r2SCAN+rVV10 predicts that trigonal Co1 Nd1 O9 Pb1 Sr1 Ti2 (space group P3c1) has a bulk elastic modulus of 202 GPa.
r2SCAN+U gives monoclinic Ag5 Ni2 O12 V3 (space group C2) a maximum local magnetic moment of 1.66 Bohr magnetons, a saturation magnetization of 0.00 T and a ferromagnetic stabilization energy relative to the lowest competing magnetic order of -3.7 meV per magnetic atom.
Boltzmann transport at a constant relaxation time (r2SCAN's bands fitted to HSE06's, with spin-orbit coupling) predicts that orthorhombic Bi2 Te3 (space group Fddd) (temperature: 600, bands: hse06, doping: 19) has a thermopower at n = 10¹⁹ cm⁻³ and T = 600 K within the constant scattering time approximation of -270 uV/K, a m*_cond (10¹⁹ electrons/cm³, 600 K) of 0.13 m₀, an n-type complexity factor Nv*K* at 600 K and n = 10¹⁹ cm⁻³ of 6.0, a doping-optimized n-type power factor at 600 K for a 10 fs scattering time of 24.3 μW/(cm K²), a best-axis power factor S²σ at optimal electron doping at 600 K for a relaxation time of 10 fs of 65.7 μW/(cm K²) and an n-type power factor anisotropy at 600 K (best-axis peak over worst-axis value at the same doping) of 54.9.
DFT-r2SCAN gives the (20-21) surface plane of hexagonal C2 Ti1 V1 (space group P63/mmc) a specific surface energy of 2.37 J m-2.
Boltzmann equation in PET-MAD, on a structure that the potential relaxed and DFT didn't predicts that delafossite CuRhO2 (space group R-3m) (temperature: 300) has an off-diagonal share of the lattice thermal conductivity at room temperature in an MLIP-based BTE calculation of 0.25 %, a MLIP-BTE ratio of four-phonon to total scattering for heat-conducting modes at room temperature of 24.4 %, a phonon mean-free-path at a normalised accumulated thermal conductivity of 0.5 at room temperature (Peierls–Boltzmann equation, ML interatomic potential) of 53.7 nm, a BTE-calculated a-axis lattice thermal conductivity κL at room temperature using a machine learning potential (MLP) of 45.33 W m⁻¹ K⁻¹, a lattice contribution to the thermal conductivity along b at room temperature (Boltzmann transport, ML interatomic potential) of 45.33 W m⁻¹ K⁻¹ and a lattice thermal conductivity κL in the c direction at room temperature from the phonon BTE with a machine learning interatomic potential of 49.82 W m⁻¹ K⁻¹.
DFT-r2SCAN predicts that trigonal Cl1 Cs2 F2 O6 P2 Sc1 (space group P-3m1) has a formation energy of -2.86 eV per atom.
the Boltzmann equation for a metal (on r2SCAN's electron-phonon coupling, with PBEsol's spin-orbit correction) gives tetragonal Ag2 Mg4 Pd1 Pt1 (space group P4/mmm) (spin-orbit: if heavy) a resistivity due to phonon scattering at room temperature, calculated with the r2SCAN functional and any correction for spin-orbit interaction of 5.80 μΩ·cm, a minimum over directions of the phonon-limited resistivity ρ at room temperature (r2SCAN, with SOC correction if any) of 5.67 μΩ·cm, a ρ_max/ρ_min over directions (r2SCAN, SOC-corrected where applicable) of 1.07, an electron mean free path λ at room temperature (r2SCAN, with any SOC correction) of 18.7 nm, an electron momentum relaxation time at room temperature (Drude model) of 16.2 fs and a line resistivity at 8 nm linewidth and 300 K (square cross-section, r2SCAN with any spin-orbit coupling correction) of 16.7 μΩ·cm.
DFT-PBEsol predicts that tetragonal Ca5 Ge3 (space group I4/mcm) has a bulk elastic modulus of 41 GPa.
r2SCAN+U gives monoclinic Np1 O6 W1 (space group Pc) a wavenumber of the softest optical phonon of 63 cm^-1.
phonons alone in r2SCAN, at 300 K gives hexagonal Ac1 Al3 Cu2 (space group P6/mmm) a mean free path of conduction electrons at room temperature with the r2SCAN meta-GGA of 12.1 nm.
DFT-HSE06 gives tetragonal Ga1 Ge1 Li1 P2 S2 Zn1 (space group P-421m) a computed smallest direct gap of 1.85 eV, a density ρ of 3.55 g/cm^3 and a signed distance to the hull of all other phases (positive above) of 52 meV/atom.
DFT-HSE06 gives monoclinic Au2 Mg1 S4 Th1 (space group C2/c) a computed E_gap of 3.04 eV.